Computed values

ferroelectric lithium tantalate (R3c) by G₀W₀@r2SCAN -> complexity factor of the electrons by G0W0 2.6, electron mass by G0W0, in the lightest direction 0.87 mₑ, electron mass by G0W0, in the heaviest direction 2.48 mₑ, assured complexity factor of the electrons by G0W0 2.2, assured density-of-states mass of the electrons by G0W0 2.67 mₑ
La₂ZnTi₃O₁₀ (I4̄m2) by G₀W₀@r2SCAN -> complexity factor of the electrons by G0W0 2, electron mass by G0W0, in the lightest direction 0.48 mₑ, assured complexity factor of the electrons by G0W0 2, assured density-of-states mass of the electrons by G0W0 1.12 mₑ
K₆Ti₂O₇ (P2₁/c) by G₀W₀@r2SCAN -> complexity factor of the electrons by G0W0 1, electron mass by G0W0, in the lightest direction 0.55 mₑ, assured complexity factor of the electrons by G0W0 1, assured density-of-states mass of the electrons by G0W0 0.66 mₑ
SnTe (tin telluride) (Pnma) by G₀W₀@r2SCAN -> complexity factor of the electrons by G0W0 7, electron mass by G0W0, in the lightest direction 0.07 mₑ, electron mass by G0W0, in the heaviest direction 1.72 mₑ, assured complexity factor of the electrons by G0W0 7, assured density-of-states mass of the electrons by G0W0 0.69 mₑ
wurtzite-kesterite Ag₂ZnSiS₄ by G₀W₀@r2SCAN -> complexity factor of the electrons by G0W0 1, electron mass by G0W0, in the lightest direction 0.20 mₑ, electron mass by G0W0, in the heaviest direction 0.23 mₑ, assured complexity factor of the electrons by G0W0 1, assured density-of-states mass of the electrons by G0W0 0.21 mₑ
Ge₄TeSe₃ (R3m) by G₀W₀@r2SCAN -> complexity factor of the electrons by G0W0 1.6, electron mass by G0W0, in the lightest direction 0.15 mₑ, electron mass by G0W0, in the heaviest direction 0.30 mₑ, assured complexity factor of the electrons by G0W0 1.6, assured density-of-states mass of the electrons by G0W0 0.32 mₑ
In₂GeTe (I4̄2d) by G₀W₀@r2SCAN -> complexity factor of the electrons by G0W0 0.8, electron mass by G0W0, in the lightest direction 0.03 mₑ, electron mass by G0W0, in the heaviest direction 0.03 mₑ, assured complexity factor of the electrons by G0W0 0.8, assured density-of-states mass of the electrons by G0W0 0.03 mₑ
orthorhombic distrontium germanide (Pnma) by G₀W₀@r2SCAN -> complexity factor of the electrons by G0W0 1.4, assured complexity factor of the electrons by G0W0 1.4, assured density-of-states mass of the electrons by G0W0 0.37 mₑ
BaZnBe2O4 (P-62c) by G₀W₀@r2SCAN -> complexity factor of the electrons by G0W0 1, electron mass by G0W0, in the lightest direction 0.58 mₑ, electron mass by G0W0, in the heaviest direction 0.86 mₑ, assured complexity factor of the electrons by G0W0 1, assured density-of-states mass of the electrons by G0W0 0.64 mₑ
Ag₂InGaS₄ (I4̄) by G₀W₀@r2SCAN -> complexity factor of the electrons by G0W0 0.9, electron mass by G0W0, in the lightest direction 0.17 mₑ, electron mass by G0W0, in the heaviest direction 0.18 mₑ, assured complexity factor of the electrons by G0W0 0.9, assured density-of-states mass of the electrons by G0W0 0.17 mₑ
orthorhombic sodium tantalate (Pnma) by G₀W₀@r2SCAN -> complexity factor of the electrons by G0W0 1.3, electron mass by G0W0, in the lightest direction 0.39 mₑ, electron mass by G0W0, in the heaviest direction 0.66 mₑ, assured complexity factor of the electrons by G0W0 1.3, assured density-of-states mass of the electrons by G0W0 0.61 mₑ
Ba₂La₃Ti₃NbO₁₅ (P3c1) by G₀W₀@r2SCAN -> complexity factor of the electrons by G0W0 1.2, assured complexity factor of the electrons by G0W0 1.2, assured density-of-states mass of the electrons by G0W0 3.37 mₑ
InSbSe₃ (Pnma) by G₀W₀@r2SCAN -> complexity factor of the electrons by G0W0 2.9, electron mass by G0W0, in the lightest direction 0.19 mₑ, electron mass by G0W0, in the heaviest direction 1.25 mₑ, assured complexity factor of the electrons by G0W0 2.9, assured density-of-states mass of the electrons by G0W0 0.78 mₑ
galena (lead sulfide) by G₀W₀@r2SCAN -> complexity factor of the electrons by G0W0 3.4, electron mass by G0W0, in the lightest direction 0.11 mₑ, electron mass by G0W0, in the heaviest direction 0.11 mₑ, assured complexity factor of the electrons by G0W0 3.4, assured density-of-states mass of the electrons by G0W0 0.26 mₑ
Ba3Ti3O6(BO3)2 (P-62m) by G₀W₀@r2SCAN -> complexity factor of the electrons by G0W0 1.5, electron mass by G0W0, in the lightest direction 0.71 mₑ, assured complexity factor of the electrons by G0W0 1.5, assured density-of-states mass of the electrons by G0W0 2.16 mₑ
YTa₃O₉ (P2₁/m) by G₀W₀@r2SCAN -> complexity factor of the electrons by G0W0 1.3, electron mass by G0W0, in the lightest direction 0.68 mₑ, electron mass by G0W0, in the heaviest direction 3.28 mₑ, assured complexity factor of the electrons by G0W0 1.1, assured density-of-states mass of the electrons by G0W0 1.24 mₑ
Ag3AsSe4 (Pmn21) by G₀W₀@r2SCAN -> complexity factor of the electrons by G0W0 0.9, electron mass by G0W0, in the lightest direction 0.16 mₑ, electron mass by G0W0, in the heaviest direction 0.18 mₑ, assured complexity factor of the electrons by G0W0 0.9, assured density-of-states mass of the electrons by G0W0 0.16 mₑ
layered perovskite strontium pyroniobate (Cmc2₁) by G₀W₀@r2SCAN -> complexity factor of the electrons by G0W0 1.2, electron mass by G0W0, in the lightest direction 0.63 mₑ, electron mass by G0W0, in the heaviest direction 4.67 mₑ, assured complexity factor of the electrons by G0W0 1.2, assured density-of-states mass of the electrons by G0W0 1.48 mₑ